Zr2Nb2VN5 (space group P3m1)
functional: rSCAN
remark: doubtful: it includes the strain energy of another functional's geometry
formation energy: -1.39 eV atom⁻¹